DFT results

W substituting for Ti at the coincidence interface of C54 TiSi2(001) with Ru(0001), substituting on the most open Ti site, one solute atom per 0.79 nm², matched at 1:3 surface cells, rotated by 29.9°, Ru strained by 2% and 1.4%, with a the shortest axis and c the longest | r2SCAN (remark: not checked against measurements; an idealized interface, with no sites tried inside the Ru) | segregation energy E_seg (zero: solute substituting in bulk TiSi2, negative: bound): 0.10 eV
Ru-for-Ti substitutional defect at the coincidence heterointerface between C54 TiSi2(001) and Ta-terminated WC-type TaN(0001), substituting on the most open Ti site, one solute atom per 1.38 nm², matched at 7:19 surface cells, rotated by 4.2°, TaN strained by -1.2% and -1.8%, with a the shortest axis and c the longest | r2SCAN (remark: not checked against measurements; an idealized interface, with no sites tried inside the TaN; the host has moments that may be an artifact) | segregation energy E_seg (zero: solute substituting in bulk TiSi2, negative: bound): -0.65 eV
B substituting for Si at the coincidence interface of C54 TiSi2(001) with N-terminated TiN(111), substituting for Si 3.0 Å from the interface plane, one solute atom per 1.38 nm², matched at 7:19 surface cells, rotated by 4.2°, TiN strained by -3.1% and -3.6%, with a the shortest axis and c the longest | r2SCAN (remark: not checked against measurements; an idealized interface, with no sites tried inside the TiN) | segregation energy E_seg (zero: solute substituting in bulk TiSi2, negative: bound): -1.51 eV